the reaction Ir(CH2CHCH)(CO)3* → Ir(CO)3* + CH2CHCH* on Ir(211)
functional: r2SCAN+rVV10//rev-vdW-DF2
remark: this method puts whole depositions too far uphill
ΔE_rxn (species adsorbed separately): -1.66 eV

step in which adsorbed RhF₂ and adsorbed H react to give adsorbed RhF and adsorbed HF on Al/Rh-terminated RhAl(110)
functional: optB88-vdW//rev-vdW-DF2
remark: this method puts whole depositions too far uphill
ΔE_rxn (species adsorbed separately): 1.33 eV

reaction MoH(Cp)* → Mo(Cp)* + H* on Mo/N-terminated β-Mo2N(001)
functional: r2SCAN+rVV10//rev-vdW-DF2
remark: this method puts whole depositions too far uphill
ΔE_rxn (species adsorbed separately): 0.37 eV

the reaction Mo((CH3)3CN)2* → Mo(CH3C(CH2)(CH3)N)((CH3)3CN)* + H* on Mo(110)
functional: optB88-vdW//rev-vdW-DF2
remark: this method puts whole depositions too far uphill; a ligand is bound by another atom than usual
ΔE_rxn (species adsorbed separately): -0.62 eV

the reaction CH2CHCO* → CHCHCO* + H* on Ru(0001)
functional: RPBE//rev-vdW-DF2
remark: not checked against measurements
ΔE_rxn (species adsorbed separately): -0.30 eV

hydroxylated monoclinic ZrO2(-111), with 4.5 bridging OH per nm², reaction O-H* + RuCpEt(CO)2 → O-Ru(C5H5)(CO)2* + C2H6 (RuCpEt(CO)2 = dicarbonyl(cyclopentadienyl)(ethyl)ruthenium), 1.33 nm² cell
functional: r2SCAN+rVV10
remark: not checked against measurements
ΔE, separated reactants → adsorbed products: -1.08 eV
overall energy change of reaction from isolated reactants to isolated products: -0.79 eV
desorption energy of the gaseous by-product: 0.29 eV

dissociation of adsorbed PFO into adsorbed PF and O on Rh(211)
functional: rev-vdW-DF2
remark: not checked against measurements
ΔE_rxn (species adsorbed separately): -0.46 eV

amorphous TiO₂ surface with an OH density of 4.1 nm⁻², reaction O-H* + Ru(EtCp)2 → O-Ru(EtCp)* + EtCpH (Ru(EtCp)2 = bis(ethylcyclopentadienyl)ruthenium) at a full inhibitor layer of 3-hexyne (bound by hexyne + H* → C6H11*; 2.7 per nm²), less one molecule per cell,, cell footprint 1.46 nm²
functional: HSE06-D3(BJ)//r2SCAN+rVV10
remark: not checked against measurements; one patch of a glass that a learned potential made; the separated products may be too high
overall energy change of reaction from isolated reactants to isolated products: 1.42 eV

α-AlF₃(01-12) at its fivefold-coordinated site, ligand transfer F* + SiCl2(CH3)2 → Cl* + SiFCl(CH3)2, which hands Cl to a top Al atom (originally bonded to 5 F), simulation cell with a 1.92 nm² cross-section parallel to the surface
functional: HSE06-D3(BJ)//r2SCAN+rVV10
remark: not checked against measurements; the ligand ends on another atom
ΔEr from isolated reactants to desorbed products: -0.12 eV
product desorption energy: 0.92 eV

TiBr₄* → TiBr₃* + Br* on the Al-terminated Al₃Ti(110) surface
functional: optB88-vdW//rev-vdW-DF2
remark: this method puts whole depositions too far uphill; the program warned about an electronic state
ΔE_rxn (species adsorbed separately): 0.18 eV

elementary step NH₃(ads) + O(ads) → NH₂(ads) + OH(ads) on C54-TiSi₂(111) with Si termination
functional: r2SCAN+rVV10//rev-vdW-DF2
remark: not checked against measurements
ΔE_rxn (species adsorbed separately): 0.14 eV

amorphous Al₂O₃ surface with an OH density of 7.2 nm⁻², reaction Hf(MeCp)2Me(OMe) → Hf(MeCp)2(OMe)* + Me* (Hf(MeCp)2Me(OMe) = methoxo(methyl)bis(methylcyclopentadienyl)hafnium), cell footprint 2.22 nm²
functional: ωB97M-V//r2SCAN+rVV10
remark: not checked against measurements; one patch of a glass that a learned potential made; other bonds change too; the slab has a lower form
ΔE, separated reactants → adsorbed products: -0.89 eV